{"formula": "Cu2InSe3", "sg": "Cc", "xc": "r²SCAN", "single-crystal elastic constant C11 [GPa]": 101, "single-crystal elastic constant C12 [GPa]": 50.6, "single-crystal elastic constant C13 [GPa]": 46.5, "single-crystal elastic constant C22 [GPa]": 99.1, "single-crystal elastic constant C23 [GPa]": 47.4, "single-crystal elastic constant C33 [GPa]": 103}